We ran r²SCAN on Ba3Fe2PbSe9 (space group P-3m1) and found that its magnetic moment per atom is 0.48 μ_B/atom. When Re2FeAl (space group Pmmm) is calculated with optB88-vdW, the magnetic moment per atom is 0.24 μ_B/atom.